{"formula": "amorphous HfO2 film with TiN(001) top and bottom electrodes and 5.2 × 10¹⁴ cm⁻² of extra oxygen", "case": "O atom (bonded to 3 Hf at 2.03 to 2.16 Å; 2.2 Å from the defect's centre; 4.1 Å into the amorphous HfO2 from the electrode's outer plane) at an O vacancy (4.2 Å into the amorphous HfO2 from the electrode's outer plane) in a stack", "xc": "PBEsol ΔSCF on r²SCAN geometries", "remark": "atoms' shifts narrowly missed their lab check; one small model of the interface; the stack has a lower, rebuilt form; includes a wider rearrangement of the stack; the shift's zero is unsure by a few tenths of an eV", "E_B(O 1s) − ⟨E_B⟩(O 1s in defect-free amorphous HfO2, 3–5.5 Å from the metal) [eV]": 0.45, "initial-state O 1s binding-energy shift with respect to the mean peak position 3–5.5 Å from the metal in amorphous HfO2 without the defect [eV]": 0.43, "final-state binding-energy shift ΔE_final of O 1s w.r.t. the site average in pristine a-HfO2 at a distance of 3 to 5.5 Å from the metal [eV]": 0.02}
{"formula": "C at the Σ3 (112)[1-10] symmetric tilt grain boundary in fcc Rh", "case": "interstitial, 2.83 solute atoms per nm²", "xc": "DFT-r2SCAN", "min. C-Rh interatomic distance, d_min [angstrom]": 2.01, "net atomic charge of the C solute from Bader analysis [e]": -0.57, "extra boundary-normal displacement of the grains compared with the clean boundary (positive = expansion) [angstrom]": 0.10}
{"formula": "a 3-layer stack of MoS2 in AbA CaC AbA stacking", "case": "sites lettered from the bottom, anions in capitals, doped by two symmetric gates, carriers at 300 K, atoms held fixed", "xc": "rev-vdW-DF2", "remark": "not checked against measurements", "proportion of carriers residing in layer 1 from the bottom for a total sheet electron density of 1×10¹³ cm⁻²": 0.24, "proportion of carriers residing in layer 2 from the bottom for a total sheet electron density of 1×10¹³ cm⁻²": 0.53, "proportion of carriers residing in layer 3 from the bottom for a total sheet electron density of 1×10¹³ cm⁻²": 0.24, "proportion of carriers residing in layer 1 from the bottom for a total sheet electron density of 3×10¹³ cm⁻²": 0.27, "proportion of carriers residing in layer 2 from the bottom for a total sheet electron density of 3×10¹³ cm⁻²": 0.46, "proportion of carriers residing in layer 3 from the bottom for a total sheet electron density of 3×10¹³ cm⁻²": 0.27}
{"formula": "atomic H adsorbed on bare TiC(100)", "case": "coverage 0.82 per nm²", "xc": "rev-vdW-DF2", "shortest bond from adsorbate H to surface C [angstrom]": 1.13}
{"formula": "C", "sg": "Fd-3m", "case": "Al on C's site, charge +1, spin 1, about C3v symmetry, nucleus: C with 4 C at 1.53 to 1.54 Å, 3.73 Å from the atom with the most spin, mean of 6 alike", "xc": "r²SCAN on HSE06 geometries", "remark": "probably depends on the cell's size", "net spin within the atom's Voronoi cell [electrons]": 0.011}
{"formula": "the aqueous conversion of [Ga(C2O4)(OH)(H2O)3] (octahedral, singlet, ligand bound by 2 carboxyl O) to [Ga(C2O4)(OH)(H2O)2] (trigonal bipyramidal, singlet, ligand bound by 2 carboxyl O)", "case": "balanced by liquid water; ligand, in any protonation state: oxalate", "xc": "LC-ωPBE-D3(BJ)/SMD//B3LYP-D4 with no outer waters", "remark": "not checked against measurements", "ΔG° at 25 °C [kJ/mol]": 6.2}
{"formula": "Ta-for-Zr substitution in a freestanding 1T-phase ZrS2 monolayer", "xc": "DFT-HSE06", "remark": "not checked against measurements", "formation energy when neutral (from bcc Ta and hcp Zr) [eV]": 2.34}
{"formula": "H at a subsurface interstitial site of Al-terminated RuAl(100)", "case": "weakest-bound of 7 H_ads per cell (9.8 nm⁻²) taken to its lowest-energy site with depth between 2.15 and 4.3 Å, the rest remaining H_ads", "xc": "r²SCAN+rVV10 on rescaled rev-vdW-DF2 geometries", "remark": "the same calculation in rev-vdW-DF2 missed its lab check on pure metals", "energy with respect to surface-adsorbed H [eV]": 0.77}
{"formula": "interstitial molecular H2 in amorphous In2O3", "case": "average over sites adjacent to voids", "xc": "HISS + transition-state theory with r²SCAN prefactors", "remark": "a learned potential made the glass; not checked against measurements", "log10 of the lowest-barrier hop rate per second, H2 → H on metal + hydroxyl, charge 0, 100 °C": 6.5, "log10 of the lowest-barrier hop rate per second, H2 → H on metal + hydroxyl, charge 0, 250 °C": 8.1, "log10 of the lowest-barrier hop rate per second, H2 → H on metal + hydroxyl, charge 0, 400 °C": 9.0}
{"formula": "bismuth adatom on free-standing single-layer 1T-HfSe2", "xc": "DFT-HSE06", "remark": "such sites, shapes and spins missed their lab check", "net spin magnetic moment (q = +2) [Bohr magnetons]": 1, "nearest-neighbor Bi–Se distance in charge state +2 [angstrom]": 2.68, "height of the Bi atom above the outermost atomic plane (q = +2) [angstrom]": 1.89, "Q_B(Bi) at q = +2 [e]": 0.94, "net spin magnetic moment (q = +1) [Bohr magnetons]": 2, "nearest-neighbor Bi–Se distance in charge state +1 [angstrom]": 2.67}
{"formula": "lanthanum–lutetium neutral-atom pair in isolation", "case": "lowest unrestricted SCF solution located", "xc": "scalar-relativistic CCSD(T)", "remark": "unlike r2SCAN's", "net number of unpaired electrons at 0.6 Å": 2, "net number of unpaired electrons at 0.7 Å": 2, "net number of unpaired electrons at 2.4 Å": 0.00, "net number of unpaired electrons at 2.6 Å": 0.00}
{"formula": "interstitial O in amorphous In-Ga-Zn-O with an In:Ga:Zn atomic ratio of 4:1:1", "case": "at a site where it rests at charge 0 as a peroxide ion, with O bonded to Ga at 1.94 Å, Zn at 2.11 Å, In at 2.47 Å, and O bonded to In at 2.25 Å, In at 2.29 Å", "xc": "HISS", "remark": "a learned potential made the glass; not checked against measurements, and a related check on crystals missed; one site in one model", "(0/2-) defect level below the bottom of the conduction band [eV]": 1.19, "(0/2-) defect level above the top of the valence band [eV]": 1.91}